| formula | case | method | remark | result |
|---|---|---|---|---|
| InGaZnO4 in the amorphous phase | O atom (bonded to 1 In, 1 Ga and 1 Zn; 3.17 Å from the defect) at an O vacancy (charge 0; the missing O was bonded to 1 In, 1 Ga and 1 Zn; nearest metals Zn at 1.6 Å, Ga at 1.9 Å, In at 1.9 Å, Ga at 2.6 Å and Ga at 3.0 Å) | r²SCAN | such values missed their lab check; a learned potential made the glass | ¹⁷O quadrupole coupling constant (C_Q) 5.15 MHz; η (EFG) 0.88 |
| amorphous In-Ga-Zn oxide (In:Ga:Zn = 1:3:2) | O atom (bonded to 1 Ga and 3 Zn; to 1 Ga and 2 Zn without the defect; 2.68 Å from the defect) at an O vacancy (charge +2; the missing O was bonded to 3 Ga; nearest metals Ga at 1.7 Å, Ga at 1.9 Å, Zn at 3.1 Å, Zn at 3.3 Å and Ga at 3.4 Å) | r²SCAN | such values missed their lab check; a learned potential made the glass; includes a lasting rearrangement of the glass | ¹⁷O quadrupole coupling constant (C_Q) 3.64 MHz; η (EFG) 0.75 |
| amorphous oxide with a metal composition of In:Ga:Zn = 10:1:1 | O atom (bonded to 3 In at 2.07 to 2.26 Å), sample 1, generated by quenching, no defect introduced | r2SCAN with semicore states | such values missed their lab check; a learned potential made the glass | ¹⁷O quadrupole coupling constant (C_Q) 2.38 MHz |
| In2O3 in the amorphous phase | O atom (bonded to 4 In; 3.25 Å from the defect) at an O vacancy (charge +2; the missing O was bonded to 3 In; nearest metals In at 2.5 Å, In at 2.7 Å, In at 2.8 Å, In at 2.9 Å and In at 3.6 Å) | LAK on r2SCAN geometries | such values missed their lab check; a learned potential made the glass | ¹⁷O quadrupole coupling constant (C_Q) 4.04 MHz |
| amorphous In-Ga-O with In:Ga = 3:1 | O atom (bonded to 4 In; 2.96 Å from the defect) at an O vacancy (charge 0; the missing O was bonded to 3 In; nearest metals In at 1.7 Å, In at 2.0 Å, In at 2.1 Å, In at 3.7 Å and In at 3.7 Å) | HSE06 on r2SCAN geometries | such values missed their lab check; a learned potential made the glass; the structure isn't a minimum in HSE06; it may ionize in a larger cell | ¹⁷O quadrupole coupling constant (C_Q) 3.36 MHz |
| amorphous oxide with a metal composition of In:Ga:Zn = 2:1:1 | O atom (bonded to 4 In at 2.17 to 2.24 Å), sample 3, generated by quenching, no defect introduced | HSE06 on r2SCAN geometries | such values missed their lab check; a learned potential made the glass | ¹⁷O quadrupole coupling constant (C_Q) 2.51 MHz |
| amorphous In-Ga-Zn oxide (In:Ga:Zn = 1:1:2) | O atom (neighbours Zn at 1.93 Å (which has 4 O), In at 2.08 Å (5 O), In at 2.17 Å (6 O); 3.85 Å from the defect) at an O vacancy holding two H (charge 0; as two H on metals; the missing O was bonded to 3 In and 1 Zn; nearest metals In at 2.1 Å, Zn at 2.3 Å, In at 2.5 Å, In at 2.6 Å and Zn at 3.4 Å) | HSE06 on r2SCAN geometries | such values missed their lab check; a learned potential made the glass; includes a lasting rearrangement of the glass | ¹⁷O quadrupole coupling constant (C_Q) 4.48 MHz; η (EFG) 0.47 |
| amorphous oxide with a metal composition of In:Ga:Zn = 5:1:6 | O atom (neighbours Ga at 1.89 Å (which has 5 O), Zn at 1.94 Å (4 O), Zn at 2.07 Å (5 O), In at 2.21 Å (5 O); 3.53 Å from the defect) at interstitial H (charge -1; as H on metal; nearest metals In at 1.9 Å, In at 1.9 Å, In at 2.8 Å, Zn at 3.0 Å and Zn at 3.2 Å) | r²SCAN | such values missed their lab check; a learned potential made the glass; usually not the lowest form at this charge | ¹⁷O quadrupole coupling constant (C_Q) 1.37 MHz; η (EFG) 0.66 |
| amorphous In-Zn-O with In:Zn = 5:1 | O atom (bonded to 3 In and 1 Zn; 2.74 Å from the defect) at an O vacancy (charge +2; the missing O was bonded to 3 In and 1 Zn; nearest metals Zn at 2.5 Å, In at 2.6 Å, In at 2.7 Å, In at 2.7 Å and In at 3.0 Å) | LAK on r2SCAN geometries | such values missed their lab check; a learned potential made the glass | ¹⁷O quadrupole coupling constant (C_Q) 3.77 MHz |
| amorphous In-Ga-Zn oxide (In:Ga:Zn = 3:1:2) | O atom (bonded to 3 In; 2.94 Å from the defect) at interstitial H (charge +1; as a hydroxyl; nearest metals In at 2.6 Å, In at 2.7 Å, Ga at 2.9 Å, In at 3.0 Å and Ga at 3.1 Å) | HSE06 on r2SCAN geometries | such values missed their lab check; a learned potential made the glass | ¹⁷O quadrupole coupling constant (C_Q) 4.63 MHz |
| amorphous In-Ga-Zn oxide (In:Ga:Zn = 3:2:1) | O atom (bonded to 4 In at 2.06 to 2.18 Å), defect-free, quenched sample 1 | HSE06 on r2SCAN geometries | such values missed their lab check; a learned potential made the glass | ¹⁷O quadrupole coupling constant (C_Q) -2.18 MHz |
| amorphous oxide with a metal composition of In:Ga:Zn = 2:1:2 | O atom (bonded to 1 Ga and 2 Zn; to 1 Ga and 3 Zn without the defect; 2.88 Å from the defect) at an O vacancy (charge +2; the missing O was bonded to 1 In and 2 Ga; nearest metals Ga at 2.6 Å, In at 2.7 Å, Ga at 2.8 Å, Zn at 3.3 Å and Ga at 3.3 Å) | r²SCAN | such values missed their lab check; a learned potential made the glass | ¹⁷O quadrupole coupling constant (C_Q) -2.82 MHz; η (EFG) 0.40 |
| amorphous Ga-Zn oxide (Ga:Zn = 1:5) | O atom (bonded to 4 Zn; 3.24 Å from the defect) at interstitial H (charge -1; as a hydroxyl; nearest metals Zn at 2.3 Å, Zn at 2.4 Å, Ga at 2.5 Å, Zn at 2.5 Å and Zn at 2.6 Å) | r²SCAN | such values missed their lab check; a learned potential made the glass; it may ionize in a larger cell; metals trap two of the electrons, and in HSE06 such forms are almost never as stable as charge +1; includes a lasting rearrangement of the glass; the sign means little, as η is near 1 | ¹⁷O quadrupole coupling constant (C_Q) -1.85 MHz; η (EFG) 0.99 |
| Ga2O3 in the amorphous phase | O atom (bonded to 3 Ga at 1.85 to 1.94 Å), sample 2, generated by quenching, no defect introduced | HSE06 on r2SCAN geometries | such values missed their lab check; a learned potential made the glass | ¹⁷O quadrupole coupling constant (C_Q) 5.66 MHz |
| amorphous In-Ga-O with In:Ga = 1:5 | O atom (bonded to 2 In and 1 Ga at 1.81 to 2.14 Å), sample 2, generated by quenching, no defect introduced | HSE06 on r2SCAN geometries | such values missed their lab check; a learned potential made the glass | ¹⁷O quadrupole coupling constant (C_Q) 5.33 MHz |
| amorphous oxide with a metal composition of In:Ga:Zn = 4:1:1 | O atom (bonded to 3 In and 1 Ga; 2.50 Å from the defect) at an O vacancy (charge +2; the missing O was bonded to 4 In; nearest metals In at 2.2 Å, In at 2.2 Å, In at 2.7 Å, In at 3.4 Å and In at 3.7 Å) | HSE06 on r2SCAN geometries | such values missed their lab check; a learned potential made the glass; includes a lasting rearrangement of the glass | ¹⁷O quadrupole coupling constant (C_Q) -2.19 MHz |